{"formula": "BaAl4O7", "sg": "Pnma", "case": "C on O's site, site 8d at 0.19 0.53 0.15", "xc": "r2SCAN with HSE06 band edges", "charge-state transition level (2-/-) referenced to the VBM [eV]": 4.22, "charge-state transition level (2-/-) under the CBM [eV]": 1.81}